First-principles data

According to r²SCAN, La2GaSi2 (P4/mbm) has a density ρ of 5.474 g cm⁻³, an average nearest-neighbor distance of 2.779 Å, a unit-cell parameter a of 7.395 Å, a unit cell dimension c of 4.478 Å and an average distance from the La site to its 15 nearest neighbors of 3.471 Å. At the HSE06+D3(BJ) level, Pt2NbTaS6Se2 (Cm) shows a volume per atom of 18 Å³ per atom.